formula; space group; system; theory; remark; direct multiphonon-emission cross section for valence-band hole capture at 300 K, q = 0 [cm²]; direct multiphonon-emission cross section for valence-band hole capture at 150 K, q = 0 [cm²]; direct multiphonon-emission cross section for valence-band hole capture at 450 K, q = 0 [cm²]; direct multiphonon rate coefficient for hole capture at T = 300 K into the defect with initial charge q = 0 [cm³/s]; Ea(σp) near 300 K, q = 0 before capture [eV]
wurtzite GaN; P63mc; Mn on Ga's site next to interstitial H, net spin 4 μB at charge +1 and 5 μB at charge 0; HSE06 + one-dimensional multiphonon theory; "from an extrapolated curve; such values missed their lab check badly, and real capture can be far faster"; 5.8e-15; 5.9e-15; 6.4e-15; 5.8e-08; 0.00